When Ti$_{2}$Nb$_{2}$Si$_{3}$Pd (#47) is calculated with PET-OMAD-S (machine-learned potential), the elastic Debye temperature θ$_{D}$ is 412.9 K. We ran DFT (r2SCAN) on cubic WMnSrBaO6 (F-43m, no. 216) (1 + 1 superlattice) and found that its magnetization M is 0.5 μ_B/atom.